First-principles data

According to r2SCAN+rVV10, La₄Sb₂Te (space group I4̄2d, No. 122) has a cell volume per atom of 32.0 Å³/atom.
According to DFT-r2SCAN, D019 yttrium trialuminide (space group P6₃/mmc, No. 194) has an absorptive part ε_2 of the interband dielectric function averaged from 800 to 2500 nm of 31.